Computed values

compound, case, method, remark, result
C2H6* → C2H5* + H* step on the Ni-terminated δ-Ni2Si(100) slab (axes b < a < c), -, rev-vdW-DF2, -, C-H distance in the transition state (breaking bond) 1.70 Å; magnitude of the transition state's imaginary frequency (rigid slab) 791 cm-1; net Bader charge on the adsorbate in the transition state -0.14 e; zero-point correction to the forward barrier -0.15 eV
the reaction Ru(cod)* → Ru(cyclo[CCH2CH2CHCHCH2CH2CH])* + H* on Ru(0001), "cod: 1,5-cyclooctadiene", rev-vdW-DF2, -, C-H distance in the transition state (breaking bond) 1.53 Å; magnitude of the transition state's imaginary frequency (rigid slab) 852 cm-1; net Bader charge on the adsorbate in the transition state -0.04 e; zero-point correction to the forward barrier -0.15 eV
the reaction cyclo[CH2CH2CHCHCH]* → CpH* + H* on Cu(111), -, rev-vdW-DF2, -, C-H distance in the transition state (breaking bond) 1.59 Å; magnitude of the transition state's imaginary frequency (rigid slab) 965 cm-1; net Bader charge on the adsorbate in the transition state -0.21 e; zero-point correction to the forward barrier -0.17 eV
the reaction cyclo[C(CH3)CH2CH2CH2CH2CH2]* → cyclo[C(CH3)CH2CH2CH2CH2CH]* + H* on Mo(110), -, rev-vdW-DF2, -, C-H distance in the transition state (breaking bond) 1.49 Å; magnitude of the transition state's imaginary frequency (rigid slab) 763 cm-1; net Bader charge on the adsorbate in the transition state -0.52 e; zero-point correction to the forward barrier -0.12 eV
the reaction CH2CNCH* → CHCNCH* + H* on Ir(111), -, rev-vdW-DF2, -, C-H distance in the transition state (breaking bond) 1.41 Å; magnitude of the transition state's imaginary frequency (rigid slab) 628 cm-1; net Bader charge on the adsorbate in the transition state -0.33 e; zero-point correction to the forward barrier -0.11 eV
the reaction CH3CH2CH3* → CH3CH2CH2* + H* on Si-terminated C54-TiSi2(111), -, rev-vdW-DF2, -, C-H distance in the transition state (breaking bond) 1.84 Å; magnitude of the transition state's imaginary frequency (rigid slab) 275 cm-1; net Bader charge on the adsorbate in the transition state -0.70 e; zero-point correction to the forward barrier -0.14 eV
reaction dmbd* → CH3C(CH2)C(CH2)CH2* + H* on Ru/Si-terminated CsCl-type RuSi(110), "dmbd: 2,3-dimethylbutadiene", rev-vdW-DF2, -, C-H distance in the transition state (breaking bond) 1.70 Å; magnitude of the transition state's imaginary frequency (rigid slab) 527 cm-1; net Bader charge on the adsorbate in the transition state -0.31 e; zero-point correction to the forward barrier -0.20 eV
bond-breaking step that turns adsorbed Ti(CH3)2 into adsorbed Ti(CH2)(CH3) plus hydrogen adatom on N/Ti-terminated TiN(100), -, rev-vdW-DF2, "the barrier may be too low, as DFT didn't follow the whole path", C-H distance in the transition state (breaking bond) 1.61 Å; magnitude of the transition state's imaginary frequency (rigid slab) 994 cm-1; net Bader charge on the adsorbate in the transition state -0.23 e; zero-point correction to the forward barrier -0.13 eV
reaction Cu(acac)2* → Cu(CH3C(O)CHC(CH2)O)(acac)* + H* on Al-terminated θ-CuAl2(001) precovered with 3.8 CH3 per nm², "1.83 nm² cell, acac: acetylacetonate", rev-vdW-DF2, the surface itself rearranges; the search may have missed a lower arrangement of the layer, C-H distance in the transition state (breaking bond) 1.69 Å; magnitude of the transition state's imaginary frequency (rigid slab) 925 cm-1; net Bader charge on the adsorbate in the transition state -4.29 e; zero-point correction to the forward barrier -0.17 eV
reaction of adsorbed cyclo[C(CH2)CHCHCHCH] with adsorbed O to adsorbed cyclo[C(CH)CHCHCHCH] and OH on Rh(211), -, rev-vdW-DF2, -, C-H distance in the transition state (breaking bond) 1.62 Å; H-O distance in the transition state (forming bond) 1.10 Å; magnitude of the transition state's imaginary frequency (rigid slab) 643 cm-1; net Bader charge on the adsorbate in the transition state -0.84 e; zero-point correction to the forward barrier -0.17 eV
the reaction CH3CH(CH3)NCCH3* → CH3C(CH3)NCCH3* + H* on Si-terminated CoSi2(111), -, rev-vdW-DF2, -, C-H distance in the transition state (breaking bond) 1.61 Å; magnitude of the transition state's imaginary frequency (rigid slab) 673 cm-1; net Bader charge on the adsorbate in the transition state -1.49 e; zero-point correction to the forward barrier -0.19 eV
the reaction HCO* → CO* + H* on Ni/Si-terminated NiSi(010) (axes b < a < c), -, rev-vdW-DF2, -, C-H distance in the transition state (breaking bond) 2.00 Å; magnitude of the transition state's imaginary frequency (rigid slab) 252 cm-1; net Bader charge on the adsorbate in the transition state -1.70 e; zero-point correction to the forward barrier -0.15 eV
cyclo[CH2CH2CHCHCH2CHCHCH]* → cyclo[CCH2CH2CHCHCHCH2CH]* + H* on Al/Ir-terminated IrAl(110), -, rev-vdW-DF2, -, C-H distance in the transition state (breaking bond) 1.52 Å; magnitude of the transition state's imaginary frequency (rigid slab) 870 cm-1; net Bader charge on the adsorbate in the transition state -0.77 e; zero-point correction to the forward barrier -0.20 eV
the reaction cyclo[C(CHCH3)CHCHCHCH]* → cyclo[C(CHCH2)CHCHCHCH]* + H* on Al/Co-terminated CoAl(110), -, rev-vdW-DF2, -, C-H distance in the transition state (breaking bond) 1.43 Å; magnitude of the transition state's imaginary frequency (rigid slab) 810 cm-1; net Bader charge on the adsorbate in the transition state -1.13 e; zero-point correction to the forward barrier -0.15 eV
"H atom transfer from adsorbed CH2 to the Si-terminated Mo5Si3(110) surface, leaving CH*", -, rev-vdW-DF2, -, C-H distance in the transition state (breaking bond) 1.60 Å; magnitude of the transition state's imaginary frequency (rigid slab) 923 cm-1; net Bader charge on the adsorbate in the transition state -1.60 e; zero-point correction to the forward barrier -0.13 eV
*CH3CH(CH)OH → *CH3CH(C)OH + *H over Co(0001), -, rev-vdW-DF2, -, C-H distance in the transition state (breaking bond) 1.55 Å; magnitude of the transition state's imaginary frequency (rigid slab) 668 cm-1; net Bader charge on the adsorbate in the transition state -0.49 e; zero-point correction to the forward barrier -0.11 eV
CH2C(CH)N* dissociation to CH2C(C)N* + H* over the hexagonal MoSi2(10-11) surface with Si termination, -, rev-vdW-DF2, "the surface itself rearranges; the barrier may be far too high, as the path may not begin at the reactant's lowest pose", C-H distance in the transition state (breaking bond) 1.49 Å; magnitude of the transition state's imaginary frequency (rigid slab) 956 cm-1; net Bader charge on the adsorbate in the transition state -2.72 e; zero-point correction to the forward barrier -0.14 eV
the reaction CHCHCHC* → CCHCHC* + H* on Al/Ni-terminated NiAl(110), -, rev-vdW-DF2, -, C-H distance in the transition state (breaking bond) 1.84 Å; magnitude of the transition state's imaginary frequency (rigid slab) 578 cm-1; net Bader charge on the adsorbate in the transition state -2.00 e; zero-point correction to the forward barrier -0.16 eV